First-principles data

According to r2SCAN meta-GGA, Pt5P2 [C2/c] has a shortest distance between two atoms of 2.305 Å.

At the HSE06 hybrid DFT level, monoclinic ordered GaP0.8Sb0.2 [Cm, #8] shows a shortest distance between two atoms of 2.359 Å.

At the r2SCAN meta-GGA level, monoclinic Zr3W3N4 [C2, #5] shows a shortest distance between two atoms of 2.083 Å.

At the HSE06 hybrid DFT level, monoclinic Na2HOBr [P2_1/m, #11] shows a shortest distance between two atoms of 0.961 Å.

At the HSE06 hybrid DFT level, CaMnF6 [C2/m] shows a shortest distance between two atoms of 1.798 Å.

At the HSE06 hybrid DFT level, CdHgZnSe3 [Cm] shows a shortest distance between two atoms of 2.466 Å.

At the r2SCAN meta-GGA level, the (11-20) surface of rhombohedral Li2HCl [R-3m, #166] (15.0 Å film) shows a shortest distance between two atoms of 1.915 Å.

According to r2SCAN meta-GGA, monoclinic CoNi4Al5 [C2/m, #12] has a shortest distance between two atoms of 2.439 Å.

According to DFT (PBEsol), monoclinic KRuPb2O6 [P2_1/c, #14] has a shortest distance between two atoms of 1.911 Å.

At the HSE06 hybrid DFT level, HfH2Se2 [C2/m] shows a shortest distance between two atoms of 0.745 Å.

At the HSE06 hybrid DFT level, monoclinic ordered Ga0.2Al0.8As0.4Sb0.6 [Cm, #8] shows a shortest distance between two atoms of 2.475 Å.

According to r2SCAN meta-GGA, monoclinic ordered Sn0.4Si0.2Ge0.4 [C2/m, #12] has a shortest distance between two atoms of 2.599 Å.

At the DFT (PBEsol) level, monoclinic Fe2Zr2CSi2 [C2/m, #12] shows a shortest distance between two atoms of 1.752 Å.

According to r2SCAN meta-GGA, monoclinic Ba2Ca3Ag2 [C2/m, #12] has a shortest distance between two atoms of 3.109 Å.

According to DFT (PBEsol), monoclinic CuVO3 [Cm, #8] has a shortest distance between two atoms of 1.644 Å.

According to r2SCAN meta-GGA, monoclinic LaTl5S4 [C2/m, #12] has a shortest distance between two atoms of 2.833 Å.

According to r2SCAN meta-GGA, monoclinic Rh6CoPt2 [C2/m, #12] has a shortest distance between two atoms of 2.655 Å.

At the HSE06 hybrid DFT level, monoclinic Cs2WO2F4 [C2/m, #12] shows a shortest distance between two atoms of 1.800 Å.

According to DFT (PBEsol), monoclinic RbSb2 [C2/m, #12] has a shortest distance between two atoms of 2.835 Å.

At the HSE06 hybrid DFT level, wolframite-type scandium niobate shows a shortest distance between two atoms of 1.872 Å.

According to r2SCAN meta-GGA, monoclinic ordered Ta0.25Nb0.75As0.5P0.5 [Cm, #8] has a shortest distance between two atoms of 2.526 Å.

At the r2SCAN meta-GGA level, Ba8ZnGa2 [C2/m] shows a shortest distance between two atoms of 3.341 Å.

At the DFT (PBEsol) level, monoclinic MnPt2Cu6 [C2/m, #12] (remark: not the ground state) shows a shortest distance between two atoms of 2.508 Å.

According to r2SCAN meta-GGA, Ta3Mo8 [C2/m] has a shortest distance between two atoms of 2.667 Å.